First-principles data

compound & system & method & remark & initial-state Ga 1s binding-energy shift (relative to its element's mean in the defect-free film) [eV] & initial-state Ga 1s binding-energy shift (relative to the same atom without the defect) [eV] \\
\hline
a-InGaZnO4 & Ga atom (bonded to 4 O; 3.82 Å from the defect) at an O vacancy (charge +2; the missing O was bonded to 3 In and 1 Zn; nearest metals Zn at 1.7 Å, In at 2.2 Å, In at 2.3 Å, Ga at 3.1 Å and Ga at 3.3 Å) & r²SCAN & not checked against measurements; a learned potential made the glass; includes a lasting rearrangement of the glass; without the cell's charged background, about 0.2 eV higher per unit of positive charge; with the core hole its sign may differ & 0.16 & -0.22 \\